Simulation summary

formula, symmetry, theory, second-order elastic constant C44 [GPa], Poisson's ratio (Voigt–Reuss–Hill average), polycrystalline longitudinal sound velocity [km/s], vt (polycrystal) [km/s], elastic-constant Debye temperature TD [K]
Hg2SSe, P3m1, Stillinger-Weber (force field), 19.19, 0.340, 3.314, 1.631, 182.8